With HSE06, we obtain for the (11-20) surface of Al2Ga2P3As (P3m1) (7.8-Å-thick slab) an ionization energy of 6.09 eV. With PBEsol, we obtain for the (11-20) surface of La2UO6 (P-3m1) (3.9-Å-thick slab) a calculated smallest direct gap of 2.136 eV. Calculations on Ga-site Ge (5-fold site) in Al4Ga3CuCa2 (C222) (1 of 9 replaced) with PBEsol yield a substitution energy of 0.07 eV. With AM05, we obtain for In-site Ga in InCu4Pd (F-43m) (1 of 4 replaced) a density of states within about 0.4 eV of the Fermi level of 0.374 states/eV per atom. Calculations on Ni8Co3Fe (P-31m) with PBEsol yield an elastic constant C13 of 128.8 GPa, an elastic constant C33 of 435.1 GPa, an elastic constant C44 of 91.99 GPa, a largest spin moment on one atom of 2.724 μB, a Poisson's ratio (Hill average) of 0.297 and a longitudinal speed of sound in a polycrystal of 6.370 km/s. With vdW-DF2, we obtain for Ni2Ru4VTi (Cmmm) (remark: doubtful: it includes the strain energy of another functional's geometry) an energy of mixing from VRu2Ni and TiRu2Ni in the P4/mmm structure of -2.150 meV/atom. Calculations on the (100) surface of Sc2ZrIn (I4/mmm) (6.6 Å film) with HSE06 yield a density of states within about 0.2 eV of the Fermi level of 1.084 states/eV per atom. Calculations on a neutral vacancy on the Ag sublattice (site 1 of 5) in GaZn3Ag12 (P4/mmm) (32-atom cell, chemical potentials of the pure elements) with PET-OMat-S (machine-learned potential) yield a formation energy of 0.61 eV. With r2SCAN+rVV10, we obtain for a neutral Ge-on-In antisite in InNiGe (F-43m) (24-atom cell, from the pure elements) a formation energy of -0.01 eV. Calculations on Ru-site Mo (site 1 of 2) in Ru3LaBa4O12 (R-3m) (1 of 6 replaced) with HSE12 (remark: not the ground state) yield a net spin moment of the cell of 8.005 μB and a largest spin moment on one atom of 1.387 μB. Calculations on Se-site N (site 1 of 2) in 4Hb-TaSe2 (P6_3/mmc) (1 of 24 replaced) with HSE12s yield a density of states within about 0.4 eV of the Fermi level of 0.471 states/eV per atom. With SevenNet-0 (machine-learned potential), we obtain for a neutral vacancy on the Hg sublattice in Hg2NaKBr6 (R-3) (40-atom cell, chemical potentials of the pure elements) a formation energy of 1.48 eV. Calculations on Ga2Zn2SrBa2 (R-3m) with HSE06 (remark: doubtful: it includes the strain energy of another functional's geometry) yield a formation energy of -0.32 eV per atom. Calculations on the (001) surface of AlGaP2 (P2/m) (6.5-Å-thick slab) with HISS yield an electron affinity of 2.88 eV. Calculations on Sb6S2Se2Te5 (C2/m) with rVV10 (remark: without LO-TO splitting) yield a highest zone-center phonon of 225 cm⁻¹. Calculations on the (110) surface of Ir4Ru (I4/m) (8.5-Å-thick slab) with r2SCAN yield a work function of 5.09 eV. Calculations on a neutral vacancy on the Sb sublattice in CuCaSb (P6_3/mmc) (cell size N_atoms = 24) with r2SCAN yield a density of states within about 0.4 eV of the Fermi level of 0.170 states/eV per atom. With r2SCAN, we obtain for the (100) surface of V7Cr (I4/mmm) (8.3 Å film) a density of states within about 0.2 eV of the Fermi level of 1.404 states/eV per atom. Calculations on YClBr2 (C2/m) with LAK (remark: doubtful: it includes the strain energy of another functional's geometry) yield a formation energy of -2.44 eV per atom. Calculations on neutral antisite Se on the Pt sublattice (site 1 of 3) in Pt5Se8Te2 (P-3m1) (cell size N_atoms = 45) with GFN1-xTB (tight binding) yield a density of states within about 0.4 eV of the Fermi level of 0.327 states/eV per atom. Calculations on Ge-site Ga in Zn2GeO4 (I4_1/amd) (1 of 4 replaced) with PET-OMat-S (machine-learned potential) yield a substitution energy of 1.07 eV. With rev-vdW-DF2, we obtain for the (110) surface of CuAu (I4_1/amd) (12.0-Å-thick slab) a density of states within about 0.2 eV of the Fermi level of 0.291 states/eV per atom. With HSE06, we obtain for Si-site In (4-fold site) in AlRh4Ca2Si3 (C222) (1 of 9 replaced) a density of states within about 0.4 eV of the Fermi level of 0.324 states/eV per atom. Calculations on Ti-site Sb in RhTi2 (I4/mmm) (5.56% Sb substitution) with r2SCAN yield a lattice constant a of 3.052 Å, a lattice constant c of 9.922 Å, a mean distance from the doped site to its 14 nearest neighbours of 2.938 Å and a change in volume per atom of 1.045 %.